Calculated properties

Within LDA, Heusler Co2FeGa is found to have a net spin moment of 1.2 Bohr magnetons per atom. As measured, it has a saturation moment per atom of 1.29 μB (at 4.2 or 5 K).
Within PBE+U, H4CoO2BrCl (space group Cm) is found to have a net spin moment of 0.3 Bohr magnetons per atom.
LuNiFeO4 (space group R3m) (-3% biaxial strain in the (0001) plane) was studied in PBE, where its net spin moment equals 0.7 Bohr magnetons per atom.
Within HSE06, ScBiRu2O6 (space group R3) is found to have a net spin moment of 0.2 Bohr magnetons per atom.
SrMnO3 (space group Pm-3m) (on the lattice of SrVO3) was studied in BLYP, where its net spin moment equals 0.6 Bohr magnetons per atom.
Rh2Co4Ni (space group Imm2) (-2.4% biaxial strain in the (100) plane) was studied in PBE, where its net spin moment equals 1.1 Bohr magnetons per atom.
Within PBEsol, Mn2FeNi (space group P4mm) (+4.5% uniaxial strain along [100]) (remark: doubtful) is found to have a net spin moment of 0.6 Bohr magnetons per atom.
MnSiN2 (space group Pna21) (+1% biaxial strain in the (010) plane) was studied in PBE0, where its net spin moment equals 0.0 Bohr magnetons per atom.
Within LDA, Mn2NiCd (space group P4/mmm) (on the lattice of Mn2NiAg) is found to have a net spin moment of 1.8 Bohr magnetons per atom.
MnFePtNi5 (space group Amm2) was studied in PBE, where its net spin moment equals 1.3 Bohr magnetons per atom.
Within PBE, ferberite (FeWO4) (space group P2/c) (+0.8% uniaxial strain along [001]) is found to have a net spin moment of 0.7 Bohr magnetons per atom.
Within rev-vdW-DF2, CrSbCl (space group P3m1) (remark: not the ground state) is found to have a net spin moment of 1.2 Bohr magnetons per atom.
Within PBE, MnCoNi6 (space group C2/m) (+1% biaxial strain in the (001) plane) is found to have a net spin moment of 1.1 Bohr magnetons per atom.
RhCo (space group Pm-3m) was studied in r²SCAN, where its net spin moment equals 1.6 Bohr magnetons per atom.
PdNi (space group P-3m1) was studied in PBE, where its net spin moment equals 0.5 Bohr magnetons per atom.
FeCo2Pd (space group P4mm) (+1.2% biaxial strain in the (110) plane) was studied in PBEsol, where its net spin moment equals 1.6 Bohr magnetons per atom.
Within PBE+U, K2VO3 (space group Cmcm) is found to have a net spin moment of 0.2 Bohr magnetons per atom.
Within HSE06, HfZrCrN3 (space group P3m1) is found to have a net spin moment of 0.0 Bohr magnetons per atom.
Rb2K2Ni3O6 (space group C2/m) was studied in PBE+U, where its net spin moment equals 0.2 Bohr magnetons per atom.
TiAl (space group P-6m2) was studied in AM05 (remark: doubtful), where its net spin moment equals 0.0 Bohr magnetons per atom.
CdCl2-type CoCl2 (+0.8% uniaxial strain along [11-20]) was studied in B3LYP, where its net spin moment equals 1.0 Bohr magnetons per atom.
Fe3Cu3Sn2 (space group P-6m2) was studied in PBE, where its net spin moment equals 0.9 Bohr magnetons per atom.
AgFeO2 (space group Cmcm) (+1% uniaxial strain along [100]) was studied in HSE03, where its net spin moment equals 0.0 Bohr magnetons per atom.
TiTaO4 (space group Cmmm) was studied in r²SCAN, where its net spin moment equals 0.1 Bohr magnetons per atom.